Compound  Symmetry  System  Theory  Remark  Result
hexagonal germanium dioxide  -  germanium–oxygen divacancy (v_Ge–v_O), charge +1, spin 1/2, about C1 symmetry, nucleus: O with 2 Ge at 1.74 to 1.75 Å, 2.87 Å from the atom with the most spin  PBEsol on HSE06 geometries  -  ¹⁷O hyperfine coupling (Axx + Ayy + Azz)/3 -10.7 MHz; ¹⁷O anisotropic hfi parameter (A∥ − a)/2 -3.63 MHz; ¹⁷O quadrupolar coupling constant CQ -7.31 MHz; Voronoi atomic spin population ρ 0.022 electrons
a-SiO2 functionalized with OH at 4.1 groups/nm²  -  C atom (in a molecule with no bond to the surface; bonded to H, 2 C and Ru; C-C 1.42 Å, C-Ru 2.22 Å; one of 6 alike) of intact adsorbed (benzene)(1,3-cyclohexadiene)ruthenium, coverage 0.69 per nm²  HSE06 ΔSCF on r2SCAN+rVV10 geometries  not checked against measurements; one small patch, and a learned potential made the glass; the surface is metastable, as it has a lower form  core-level C 1s binding-energy shift (relative to C bonded to H, 2 C and Ru in gaseous Ru(C6H6)(chd), a mean over 6 such atoms) -0.21 eV
α-AlF3(01-12) decorated with a single added AlF3 unit  -  reaction Al* + 3 F* + 2 NH3(g) → AlF(NH2)2(g) + 2 HF(g) at the added Al atom (originally bonded to 5 F), 1.92 nm² cell  HSE06-D3(BJ)//r2SCAN+rVV10  r2SCAN+rVV10 missed its lab check on which materials etch  energy change of the overall reaction per etched atom 4.95 eV
indium gallium zinc oxide  R3m  Mn atom occupying an In lattice site (Mn_In), ordered model, charge +1, 3 unpaired electrons, no free-carrier scattering, averaged over directions  r2SCAN + T-matrix and Boltzmann transport  this method missed its lab check on dopants that give free carriers; the defect's scattering is probably a little low; leaves out scattering by the defect's spin or reorientation; the change in the bonds probably reaches beyond the atoms calculated; the real, disordered material conducts heat much less well  lattice thermal conductivity (LTC) with 1 × 10^17 defects/cm^3 at T = 300 K 24.0 W/(m·K); lattice thermal conductivity at 300 K for a defect concentration of 1 × 10¹⁸ cm⁻³ 23.9 W/(m·K); kL (300 K, defect conc. 1e19 cm⁻³) 23.7 W/(m·K); lattice thermal conductivity (LTC) with 1 × 10^20 defects/cm^3 at T = 300 K 21.5 W/(m·K); 300 K lattice thermal conductivity at a defect density of 1E21 cm-3 14.6 W/(m·K)